Task: estimate the DD-RSH-CAM result for a Pt-on-Ga substitution (Pt_Ga) in CuAu-ordered Ga₀.₅Al₀.₅As (alloy with an ordered atomic arrangement).
Answer: nearest-neighbour Pt–As distance, charge state -1 2.43 angstrom, off-centre displacement of the Pt atom at charge -1 0.11 angstrom, nearest-neighbour Pt–As distance, charge state -2 2.43 angstrom and off-centre displacement of the Pt atom at charge -2 0.08 angstrom

Q: What does r2SCAN meta-GGA give for a Pt-on-Ga substitution (Pt_Ga) in zinc-blende gallium arsenide?
A: The nearest-neighbour Pt–As distance, charge state 0 is 2.41 angstrom, the off-centre displacement of the Pt atom at charge 0 is 0.13 angstrom, the nearest-neighbour Pt–As distance, charge state -2 is 2.40 angstrom and the off-centre displacement of the Pt atom at charge -2 is 0.07 angstrom.